First-principles data

NiAs-type MnSb (P63/mmc), (10-10) surface, 14.2 Å slab by PBE -> density of states within about 0.2 eV of the Fermi level 0.581 states/eV per atom, spin polarisation near the Fermi level 7.48 %, largest spin moment on one atom 3.422 μB
PdInSn (P3m1), (11-20) surface, 6.8 Å slab by r²SCAN (remark: doubtful) -> density of states within about 0.2 eV of the Fermi level 0.443 states/eV per atom